Computed values

According to PBEsol on HSE06 geometries, a Hf–H defect pair (Hf_Al–H_i) in wurtzite aluminum nitride (charge +1, spin 1/2, about Cs symmetry, nucleus: Al with 4 N at 1.88 to 1.90 Å, 3.91 Å from the atom with the most spin, mean of 2 alike) (remark: this charge is never the stable one; the sign means little, as η is near 1) has a ²⁷Al nuclear quadrupole coupling constant (NQCC) of 1.97 MHz.
At the r2SCAN on HSE06 geometries level, a vacancy of Al next to interstitial H in theta-Al2O3 (C2/m) (charge -1, spin 1/2, on the Al site with 4 O at a mean 1.77 Å, about Cs symmetry, nucleus: Al with 6 O at 1.87 to 1.97 Å, part of the defect, 3.56 Å from the atom with the most spin) shows a ²⁷Al nuclear quadrupole coupling constant (NQCC) of 5.95 MHz and a spin-up minus spin-down electron count in the atom's Voronoi cell of 0.000 electrons.